First-principles data

With DFT (PBEsol), we obtain for Ni diffusion along the Σ7 (321)[-111] symmetric tilt grain boundary in bcc W (remark: the same calculation in r2SCAN missed its lab check) a barrier to nickel migration by an interstitial or interstitialcy mechanism along [-111] of 0.45 eV and a barrier to nickel migration by an interstitial or interstitialcy mechanism along [1-45] of 3.83 eV.